the gas-phase reaction Ir(Me-amd)(CO)2 → Ir(CO)2 + Me-amd, Me-amd: N,N'-dimethylacetamidinate / ωB97M(2)//PBE0-D3(BJ) (remark: not checked against measurements; spin-orbit coupling is treated only roughly) / 298 K enthalpy of reaction: 440.4 kJ/mol
the gas-phase ligand exchange Ru(MeCp)2 + AlH3 → RuH(MeCp) + AlH2(MeCp) / PW6B95-D3(BJ)//ωB97X-D3(BJ) (remark: not checked against measurements) / H(products) − H(reactants) at 298 K: 268.4 kJ/mol
gas-phase ligand exchange Ir(EtCp)(chd) + AlH3 → IrH(chd) + AlH2(EtCp), chd: 1,3-cyclohexadiene / ωB97M-V//ωB97X-D3(BJ) (remark: not checked against measurements) / H(products) − H(reactants) at 298 K: 164.4 kJ/mol / molar Gibbs energy change on reaction at 100 °C and a pressure of 1 bar: 144.9 kJ/mol / molar Gibbs energy change on reaction at 200 °C and a pressure of 1 bar: 139.0 kJ/mol / molar Gibbs energy change on reaction at 300 °C and a pressure of 1 bar: 133.1 kJ/mol / molar Gibbs energy change on reaction at 400 °C and a pressure of 1 bar: 127.1 kJ/mol
bimolecular gas-phase addition step H2O + MoO2I2 → MoO(OH)2I2 / r2SCAN-D4//ωB97X-D3(BJ) (remark: not checked against measurements) / H(products) − H(reactants) at 298 K: -8.6 kJ/mol
gas-phase NH3 activation by Ru(dmbd)(CO)2 to form the oxidative addition product RuH(dmbd)(NH2)(CO)2, dmbd: 2,3-dimethylbutadiene / PBE0-D3(BJ)//ωB97X-D3(BJ) (ωB97X-V for some structures) (remark: the same calculation in ωB97M-V missed its lab check on transition metals' reaction enthalpies; a species has a lower, rearranged form) / H(products) − H(reactants) at 298 K: 43.3 kJ/mol
the gas-phase reaction BCl2(NHMe) → BHCl2 + HN=CH2 / ωB97M(2)//PBE0-D3(BJ) (remark: not checked against measurements) / molar enthalpy of reaction, Δ_rH_m, at 298 K: 243.2 kJ/mol
gas-phase reaction CH3C(CH2)OH → CH2CCH2 + H2O / r2SCAN-D4//PBE0-D3(BJ) (remark: not checked against measurements) / 298 K enthalpy of reaction: 124.5 kJ/mol
gas-phase reaction MoCp2H2 + NH3 → MoCpH2(NH2) + CpH / CCSD(T)//PBE0-D3(BJ) (remark: not checked against measurements; a ground state's spin is unsure) / molar enthalpy of reaction, Δ_rH_m, at 298 K: 228.6 kJ/mol
gas-phase reaction MoO2Br2 + Si(NH2)(OSiH3)3 → MoO2(NHSi(OSiH3)3)Br + HBr, second reactant: a molecular model of an amino group on oxide; surface modeled: silicon oxynitride / r2SCAN-D4//ωB97X-D3(BJ) (remark: not checked against measurements) / H(products) − H(reactants) at 298 K: 32.3 kJ/mol
the gas-phase addition RuO4 + HCHO → RuO2(HCOO)(OH) / CCSD(T)//ωB97X-D3(BJ) (remark: not checked against measurements) / H(products) − H(reactants) at 298 K: -232.2 kJ/mol
gas-phase reaction GaMe2(nBu) → GaHMe2 + C4H8, C4H8: 1-butene / ωB97M-V//PBE0-D3(BJ) (remark: not checked against measurements) / molar enthalpy of reaction, Δ_rH_m, at 298 K: 105.2 kJ/mol / Gibbs free energy of reaction at 298 K and 1 bar: 55 kJ/mol / Gibbs free energy of reaction at 500 K and 1 bar: 19 kJ/mol / Gibbs free energy of reaction at 700 K and 1 bar: -17 kJ/mol
the gas-phase reaction NbCl5 + H2 → NbHCl4 + HCl / r2SCAN-D4//PBE0-D3(BJ) (remark: not checked against measurements) / molar enthalpy of reaction, Δ_rH_m, at 298 K: 108.2 kJ/mol
the gas-phase oxygen transfer RhCp + N2O → RhOCp + N2 / r2SCAN-D4//ωB97X-D3(BJ) (remark: the same calculation in ωB97M-V missed its lab check on transition metals' reaction enthalpies) / H(products) − H(reactants) at 298 K: -278.9 kJ/mol
gas-phase reaction CH2CHCHCH2 → CH2CHCHCH + H / r2SCAN+rVV10//PBE0-D3(BJ) (remark: not checked against measurements) / 298 K enthalpy of reaction: 446.2 kJ/mol
gas-phase reaction (CH3)3CNH2 → CH3C(CH2)CH3 + NH3 / CCSD(T)//PBE0-D3(BJ) (remark: not checked against measurements) / 298 K enthalpy of reaction: 59.6 kJ/mol
the gas-phase reaction Zr(N(CH3)2)4 + SiH3OH → Zr(N(CH3)2)3(OSiH3) + HN(CH3)2, second reactant: a molecular model of a lone silanol, in its smallest model; surface modeled: silica / PBE0-D3(BJ)//ωB97X-D3(BJ) (remark: not checked against measurements) / H(products) − H(reactants) at 298 K: -92.9 kJ/mol
gas-phase reaction TiH4 + H2S → TiH3(SH) + H2 / ωB97M(2)//PBE0-D3(BJ) (remark: not checked against measurements) / molar enthalpy of reaction, Δ_rH_m, at 298 K: -147.6 kJ/mol
the gas-phase reaction Si(NiPr2)(OMe)3 → SiH(OMe)3 + iPrN=CMe2 / ωB97M-V//PBE0-D3(BJ) (remark: not checked against measurements) / molar enthalpy of reaction, Δ_rH_m, at 298 K: 144.0 kJ/mol / Gibbs free energy of reaction at 298 K and 1 bar: 81 kJ/mol / Gibbs free energy of reaction at 500 K and 1 bar: 38 kJ/mol / Gibbs free energy of reaction at 700 K and 1 bar: -5 kJ/mol
exchange reaction SiCl4(g) + AlH(CH3)2(g) → SiHCl3(g) + Al(CH3)2Cl(g) / PBE0-D3(BJ)//ωB97X-D3(BJ) (remark: not checked against measurements) / H(products) − H(reactants) at 298 K: -85.3 kJ/mol
oxidative addition reaction RhCl(CO)2 + CH3CH2I → Rh(C2H5)ClI(CO)2 in the gas phase / CCSD(T)//ωB97X-D3(BJ) (remark: the same calculation in ωB97M-V missed its lab check on transition metals' reaction enthalpies) / H(products) − H(reactants) at 298 K: -81.1 kJ/mol
the gas-phase reaction SiF3(NMe2) → SiHF3 + MeN=CH2 / CCSD(T)//PBE0-D3(BJ) (remark: not checked against measurements) / molar enthalpy of reaction, Δ_rH_m, at 298 K: 164.2 kJ/mol
gas-phase reaction B(NHtBu)3 → B(NH2)(NHtBu)2 + Me2C=CH2 / r2SCAN-D4//PBE0-D3(BJ) (remark: not checked against measurements) / molar enthalpy of reaction, Δ_rH_m, at 298 K: 55.4 kJ/mol
the gas-phase reaction HfCp2Cl2 + HF → HfCpFCl2 + CpH / ωB97M(2)//PBE0-D3(BJ) (remark: not checked against measurements) / molar enthalpy of reaction, Δ_rH_m, at 298 K: -16.1 kJ/mol
exchange reaction MoO2Cl2(g) + BH3(g) → MoH(O)2Cl(g) + BH2Cl(g) / r2SCAN-D4//ωB97X-D3(BJ) (remark: not checked against measurements) / H(products) − H(reactants) at 298 K: 36.9 kJ/mol